Simulation summary

rhombohedral Ge3Si in #160 by GGA-PBEsol => lattice constant a 3.973 Å, lattice parameter c 19.46 Å